Simulation summary

Task: estimate the PET-OMat-S (machine-learned potential) result for CGe3 (P-4m2).
Answer: E_f 0.51 eV per atom

Q: What does EV93 give for BeZn5Te6 (P3m1)?
A: The average ε∞ is 7.679 and the orientationally averaged refractive index in the long-wavelength limit is 2.771.

Task: estimate the PBEsol result for ZnReO3 (R-3) (at the lattice parameters of ZnMnO3) (remark: without LO-TO splitting).
Answer: highest phonon wavenumber at q = 0 (without LO–TO splitting) 821 1/cm

Task: estimate the HSE06 result for Hf3TaC (Pm-3m).
Answer: E_f -0.23 eV per atom

Task: estimate the HSE06 result for TaVGa (Imma) ((100)-plane biaxial strain: +1%) (remark: without LO-TO splitting).
Answer: highest phonon wavenumber at q = 0 (without LO–TO splitting) 392 1/cm

Q: What does PBEsol give for Sc3Co2Ni (P4/mmm)?
A: The theoretical band gap is 0.00 eV.

Task: estimate the r2SCAN result for Y2CuAu (Fm-3m).
Answer: average DOS within approximately ±0.2 eV of the Fermi level 0.527 states/eV per atom and ⟨vF⟩ 4.942 10⁵ m/s

Q: What does PBEsol give for ordered AlP0.625Sb0.375 (Pm) ((010)-plane biaxial strain: +0.75%)?
A: The E_strain is 1.151 meV/atom and the mean biaxial stress (tension positive) is 1.051 GPa.

Q: What does PBEsol give for Ga4AlAs5 (I-4)?
A: The harmonic mean of the directional hole effective masses is 0.107 m_e, the GH is 42.38 GPa, the Hill-averaged Young's modulus is 105.8 GPa, the VRH Poisson's ratio is 0.248 and the Vickers hardness HV from an empirical formula is 6.400 GPa.

Q: What does LAK give for Zr2InN (R3m)?
A: The average DOS within approximately ±0.2 eV of the Fermi level is 0.416 states/eV per atom and the ⟨vF⟩ is 4.399 10⁵ m/s.

Q: What does PBEsol give for YScV2O8 (I-4)?
A: The Δn (ne − no) is -0.136.

Q: What does PBEsol give for Li2BaSe2 (P-3m1) (at the lattice parameters of Li2SrSe2) (remark: without LO-TO splitting)?
A: The highest phonon wavenumber at q = 0 (without LO–TO splitting) is 409 1/cm.